Simulation summary

According to Hartree-Fock, C<sub>22</sub>H<sub>24</sub>S<sub>2</sub> [P-1] (at p = 0.5 GPa) has a theoretical direct gap E<sub>g</sub>,dir of 8.560 eV.